First-principles data

| crystal | space group | case | method | result |
|---|---|---|---|---|
| GePtSi | P4/nmm | - | optB86b-vdW | density of states within about 0.2 eV of the Fermi level 0.379 states/eV per atom |
| CGe2Si4Sn | Pm | +2% biaxial strain in the (001) plane, other dimensions held | r²SCAN | density of states within about 0.2 eV of the Fermi level 0.098 states/eV per atom; energy relative to the unstrained cell 10.09 meV/atom; mean in-plane stress, positive in tension 3.964 GPa |
| intermetallic CoNiAg | I4mm | - | TPSS | density of states within about 0.2 eV of the Fermi level 0.882 states/eV per atom; mean Fermi velocity 2.709 10⁵ m/s; spin polarisation near the Fermi level -63.57 %; largest spin moment on one atom 1.799 μB |
| Hf3Se4Te2 | C2/m | -3% biaxial strain in the (100) plane | r2SCAN+rVV10 | density of states within about 0.2 eV of the Fermi level 0.109 states/eV per atom |
| intermetallic MgPt5 | Cmmm | - | LDA | density of states within about 0.2 eV of the Fermi level 0.870 states/eV per atom |
| magnesium scandium selenide MgScSe2 | R-3m | - | SCAN | density of states within about 0.2 eV of the Fermi level 0.522 states/eV per atom; mean Fermi velocity 3.854 10⁵ m/s |
| manganese osmium silicide MnOsSi4 | P4/mmm | - | GGA-PBEsol | density of states within about 0.2 eV of the Fermi level 0.407 states/eV per atom; shear modulus (Hill average) 123.4 GPa; Young's modulus (Hill average) 305.5 GPa; elastic constant C11 360.8 GPa; elastic constant C12 84.58 GPa; elastic constant C13 106.1 GPa |
| intermetallic Zr2Co2NiIr | C2/m | - | r²SCAN | density of states within about 0.2 eV of the Fermi level 1.160 states/eV per atom |